First-principles data

At the r2SCAN meta-GGA level, NbO₉Sr₃TaZn (space group #156) (remark: doubtful) shows a hole mass (harmonic mean over directions) of 0.823 m_e.
At the DFT (PBEsol) level, CeMgNi₄ (space group #216) (remark: doubtful: the moment doesn't fit the electron count, so bands are partly filled on this k-mesh) shows a largest spin moment on one atom of 0.058 μB.
At the r2SCAN+rVV10 level, RbICl (space group Cmcm) shows a calculated band gap of 1.80 eV.
According to r2SCAN meta-GGA, Ge_Ga (4-fold site) in BaGa₄ (space group #139) (1 in 20) has a density of states within about 0.4 eV of the Fermi level of 0.248 states/eV per atom.